Within TASK on r²SCAN+rVV10 geometries, an orthorhombic (Pca2_1) Hf0.5Zr0.5O2(001) ferroelectric capacitor with W(110) electrodes at zero bias (single-domain ordered alloy 8 cation planes thick, atomically sharp interfaces, body-centered cubic tungsten strained to the film, top contact with scandium replacing every outermost cation and 1/2 oxygen removed per replaced cation, polarization measured from cubic fluorite and directed toward that contact) (remark: not checked against measurements; the film became distorted at an interface) is found to have an n-type Schottky barrier shift at the top interface with respect to the stoichiometric case of -1.38 eV.

Within PBEsol on r²SCAN+rVV10 geometries, an orthorhombic (Pca2_1) ZrO2(001) ferroelectric capacitor with W(110) electrodes at zero bias (8 cation planes thick, bcc W strained to fit the film, abrupt single-domain model, polarization counted from cubic fluorite, with 1/2 F added for each outermost cation at its top interface, polarized toward the top interface) (remark: not checked against measurements) is found to have an n-type Schottky barrier shift at the top interface with respect to the stoichiometric case of -0.16 eV.